DFT results

Q: What does optB88-vdW give for SnS2 (space group P-3m1) (1T polytype, in tension along [10-10], other stresses relaxed) (remark: not checked against measurements; in r2SCAN+rVV10 an instability sets in before the peak)?
A: The ε_eng at peak tensile stress is 17.5 %.

Q: What does PBEsol give for CdS (space group #216) (tensile loading in the [110] direction, uniaxial stress state) (remark: not checked against measurements)?
A: The ε_eng at peak tensile stress is 17.5 %.